DFT results

| formula | symmetry | system | theory | remark | result |
|---|---|---|---|---|---|
| Pb2Co25 | R-3m | far pair | EAM (force field) | - | interaction energy of the pair (negative for attraction) -0.678 eV |
| W3Nb2TaC3 | P3m1 | neutral antisite Nb on the Ta sublattice (Nb_Ta), 36-atom cell, from the pure elements | HSE06 | doubtful: it includes the strain energy of another functional's geometry | formation energy 0.1 eV |
| TiWTa2C4(100) slab | I-4m2 | 4.4 Å film | PBEsol+DMFT | - | largest lasting moment of a d shell in the paramagnet 0.070 μB; largest instantaneous moment of a d shell 1.518 μB; mass enhancement of the quasiparticles 1.038 |
| K2ScRuO6 | Fm-3m | Rb substituting for K, 1 in 8 | HSE06 | - | density of states within about 0.4 eV of the Fermi level 0.326 states/eV per atom |
| Lu2Y3LaN6 | C2 | - | r2SCAN+rVV10 | - | hole mass (harmonic mean over directions) 0.403 m_e |
| Ga2Ag3Sr | P6/mmm | Pb on the Ga site (Pb_Ga), 1 in 12 | r2SCAN | - | lattice constant a 5.815 Å; lattice constant c 4.362 Å; mean distance from the doped site to its 6 nearest neighbours 2.896 Å; change in volume per atom 2.063 % |
| PuRh3 | Pm-3m | (111) surface, 4.5 Å film | SCAN+rVV10 | - | density of states within about 0.2 eV of the Fermi level 4.400 states/eV per atom |
| PtNaCsAs2 | C2/c | neutral Na vacancy defect (Vac_Na), 30-atom cell, from the pure elements | r2SCAN | - | formation energy 1.4 eV |
| TiTaNi2Si2 | Amm2 | neutral Si vacancy (14-fold site), 24-atom cell | HSEsol | - | density of states within about 0.4 eV of the Fermi level 0.454 states/eV per atom |
| Cu2Ca3O4Br2 | I4/mmm | 2D sheet, 2 layers | rVV10 | - | computed band gap 0.0 eV |
| BaVAs2O8 | C2/m | - | HSE12s | - | computed band gap 3.7 eV |
| AcNa2SbTe4 | P2/m | neutral antisite Te on the Sb sublattice (Te_Sb), 32-atom cell, from the pure elements | r2SCAN | - | formation energy 1.4 eV |
| Sn3Ir4La2Ge | P-4m2 | neutral Ir vacancy defect (Vac_Ir) (site 3 of 3), 30-atom cell, from the pure elements | r2SCAN | - | formation energy 0.9 eV |
| VMg5O6 | C2/m | neutral F interstitial defect (F_i), 36-atom cell | HSE06 | - | computed gap between filled and empty levels 0.444 eV; net spin moment of the cell 8 μB; largest spin moment on one atom 2.381 μB |
| Pb2STe(001) slab | C2/m | 14.3 Å film | HISS | - | electron affinity 3.4 eV |
| stannite Cu2HgSiTe4 | I-42m | Hf substituting for Hg, 1 in 5 | r2SCAN+D3(BJ) | - | computed widest gap near the Fermi level 0.208 eV; computed gap between filled and empty levels 0.000 eV |